Calculated properties

RuNi4Al5 (P4/mmm), Ga atom occupying an Al lattice site (site 3 of 3), substitution level 1/20 by r2SCAN -> substitution energy E_sub 0.6 eV
wurtz-stannite Cu2HgSiS4, Ru atom occupying a Si lattice site, substitution level 1/4 by PET-OMat-S (machine-learned potential) -> substitution energy E_sub 2.0 eV
Pb3SnS2Se2 (Pmm2), As atom occupying a Se lattice site (next to 6 Pb), substitution level 1/8 by TM (remark: doubtful: it includes the strain energy of another functional's geometry) -> substitution energy E_sub 1.5 eV
MgLa2GeO6 (R-3), Sn atom occupying a Mg lattice site, substitution level 1/4 by LDA (remark: doubtful: it includes the strain energy of another functional's geometry) -> substitution energy E_sub 6.4 eV
Cu2C3S3 (P-1), Mg atom occupying a S lattice site (site 1 of 3), substitution level 1/12 by PBEsol -> substitution energy E_sub 0.9 eV
Ba2BiTaO6 (C2/m), Cs substituting for Ba, 1 in 6 by optB88-vdW (remark: doubtful: it includes the strain energy of another functional's geometry) -> substitution energy E_sub 3.8 eV
antifluorite dimagnesium carbide, Cl atom occupying a C lattice site, substitution level 1/16 by HSE06 (remark: doubtful: it includes the strain energy of another functional's geometry) -> substitution energy E_sub 2.0 eV
Ca2Au3Ga4Al (C222), In atom occupying a Ga lattice site (site 2 of 3), substitution level 1/12 by PET-OMAD-S (machine-learned potential) -> substitution energy E_sub 0.3 eV
Zr3Au2Al (Fd-3m), Cu atom occupying an Au lattice site, substitution level 1/8 by r2SCAN+D3(BJ) -> substitution energy E_sub 0.7 eV
Ta2W3Mo2 (C2/m), Ti atom occupying a Ta lattice site, substitution level 1/8 by HSE06 (remark: doubtful: it includes the strain energy of another functional's geometry) -> substitution energy E_sub 0.3 eV
Sn2Ge5 (P-1), Sb atom occupying a Ge lattice site (site 2 of 5), substitution level 1/20 by r2SCAN+D3(BJ)+SOC (remark: doubtful: it includes the strain energy of another functional's geometry) -> substitution energy E_sub 0.6 eV
A-type lanthana, Sc atom occupying a La lattice site, substitution level 1/18 by BLYP -> substitution energy E_sub 0.1 eV